At the optB86b-vdW level, InAuSe (P4/mmm) (remark: doubtful: it includes the strain energy of another functional's geometry) shows a formation energy of 0.2 eV per atom.
According to MACE-MPA-0 (machine-learned potential), cubic Ga4SbAs3 (P-43m) has a volume of 25 Å3/atom.
At the r2SCAN level, B1 CsBr shows an electron effective mass m* of 0.39 m_e.
At the PET-MAD-S 1.6 (machine-learned potential) level, skutterudite LaRu4P12 shows a volume of 16 Å3/atom.
At the PBEsol level, tetragonal cesium strontium arsenide Cs5Sr2As3 (I4/mmm) (-0.75% (100) biaxial strain) shows a volume of 40 Å3/atom.
According to PBEsol, hexagonal potassium silver selenide K5AgSe3 (P-62m) has a formation energy of -0.8 eV per atom.
According to PET-MAD-S 1.6 (machine-learned potential), monoclinic Sr4AlSbO8 (C2/m) has a volume of 14 Å3/atom.
According to PBE, hexagonal Al2BN3 (P6_3mc) has a volume of 9 Å3/atom.
At the r2SCAN level, hexagonal molybdenum rhenium sulfide MoReS4 (P-6m2) (remark: doubtful: it includes the strain energy of another functional's geometry) shows a formation energy of -0.7 eV per atom.
According to PBEsol, V5B2Si (I4/mcm) (+1% uniaxial strain along [001]) has a DOS within ~0.4 eV of E_F of 0.472 states/eV per atom, a strain energy of 1.240 meV per atom and a uniaxial stress σ (positive in tension) of 3.715 GPa.
At the PBE level, monoclinic La4C2N5 (C2/m) (lattice fixed to that of La4B2N5) shows a DOS within ~0.4 eV of E_F of 0.281 states/eV per atom.
According to PBE, HfTi3O8 (C2/m) (+1% biaxial strain in the (100) plane) has a harmonic average of the effective mass of holes over crystal directions of 2.405 m_e.
According to PBEsol, Hf2Zr5CN6 (Cm) has a volume of 12 Å3/atom.
According to PBEsol, cubic intermetallic TaFe2Al (Fm-3m) (lattice fixed to that of CrFe2Al) (remark: without LO-TO splitting) has a highest phonon wavenumber at q = 0 (without LO–TO splitting) of 424 1/cm.
Experiment gives unstrained GaP (zincblende, F-43m) a band gap of 2.27 eV (300 K, indirect). At the HSE06@PBE level, rhombohedral gallium phosphide GaP (R-3m) (+1.2% (0001) biaxial strain) shows a computed VBM–CBM gap of 1.6 eV.
According to GLLB-SC, trigonal magnesium cadmium zinc oxide MgCdZnO3 (P3m1) (remark: doubtful) has a harmonic average of the effective mass of holes over crystal directions of 1.305 m_e.
At the GW (G0W0@PBE) level, tetragonal hafnium zirconium oxide HfZrO4 (P-4m2) shows a computed VBM–CBM gap of 5.9 eV.
At the rev-vdW-DF2 level, rhombohedral PbSiSe3 (R3m) shows a lowest optical-branch frequency at the BZ center (negative for an imaginary mode) of 22.89 1/cm.
At the PBE level, monoclinic zirconium platinum cobalt silicide ZrPt2CoSi4 (Pm) shows a volume of 15 Å3/atom.
According to AM05, La2YAlO6 (P4/mmm) (remark: doubtful) has a harmonic average of the effective mass of holes over crystal directions of 0.683 m_e.
At the PBE level, hexagonal Hf3Co3Ge2Si (P-62m) (remark: doubtful: it includes the strain energy of another functional's geometry) shows a formation energy of -0.7 eV per atom.
At the PBE level, Hf2TiVN4 (P2/m) shows a formation energy of -1.5 eV per atom.
According to PBE+D3(BJ), trigonal InGa2As2Sb (P3m1) (remark: without LO-TO splitting) has a highest phonon wavenumber at q = 0 (without LO–TO splitting) of 247 1/cm.
At the PBEsol level, trigonal indium gallium aluminum antimonide InGaAlSb3 (P3m1) shows a formation energy of -0.1 eV per atom.
According to PBEsol, MnFeNi (P3m1) has a computed VBM–CBM gap of 0.0 eV.
At the LDA+SOC level, hexagonal YNbSe2Te2 (P-6m2) (lattice fixed to that of InNbSe2Te2) shows a DOS within ~0.2 eV of E_F of 1.110 states/eV per atom.
According to revTPSS, orthorhombic Na4Au2CTe (Amm2) (remark: doubtful: the gap is so narrow that the bands may be crossed or inverted) has a computed lowest direct band-gap energy E_dir of 0.113 eV.
According to PBE, CdZnS2 (R3m) has a unit-cell edge length a of 4.010 Å, a lattice constant c of 19.86 Å, a crystallographic density D_x of 4.356 g/cm³, an average distance from each atom to its closest neighbor of 2.409 Å, a shortest Zn–neighbor distance in the first coordination shell of 2.346 Å and a d_max from Zn to its first coordination shell of 2.423 Å.
According to PET-OMat-S (machine-learned potential), trigonal Ge7C (P3m1) has a single-crystal elastic constant C44 of 40.51 GPa.
At the MACE-MPA-0 (machine-learned potential) level, monoclinic GePb2O6 (C2) (remark: without LO-TO splitting) shows a highest phonon wavenumber at q = 0 (without LO–TO splitting) of 685 1/cm.
As measured, unstrained AlAs (F-43m) has a band gap of 2.17 eV (300 K, indirect). At the HSE06@PBE level, wurtzite AlAs (P63mc) (+2% biaxial strain in the (0001) plane) shows a computed VBM–CBM gap of 2.0 eV.
At the r2SCAN level, L21 Co2MnSb shows a net magnetization of 1.5 μB per atom.